First-principles data

r2SCAN+rVV10 shifted to the HSE06 gap run on MgCdSe2 [P3m1] finished: computed onset above band gap = 0.04 eV, onset of direct absorption at 10 per μm = 3.58 eV, direct absorption at 589 nm = 0.00 per μm, efficiency of an ideal solar cell 0.5 μm thick by direct absorption = 14.0 %
r2SCAN+rVV10 shifted to the HSE06 gap run on Rb2C6O4Br2·2H2O [P21/c] finished: computed onset above band gap = 0.04 eV, onset of direct absorption at 10 per μm = 3.10 eV, direct absorption at 589 nm = 0.00 per μm, efficiency of an ideal solar cell 0.5 μm thick by direct absorption = 12.3 %
r2SCAN+U shifted to the HSE06 gap run on BaCr(PO4)2 [C2/m] finished: computed onset above band gap = 0.09 eV, onset of direct absorption at 10 per μm = 1.98 eV, direct absorption at 589 nm = 9.5 per μm, efficiency of an ideal solar cell 0.5 μm thick by direct absorption = 23.0 %
r2SCAN+rVV10 shifted to the HSE06 gap run on Li2LaNpTe4 [P2/m] finished: computed onset above band gap = 0.35 eV, onset of direct absorption at 10 per μm = 2.32 eV, direct absorption at 589 nm = 6.0 per μm, efficiency of an ideal solar cell 0.5 μm thick by direct absorption = 22.0 %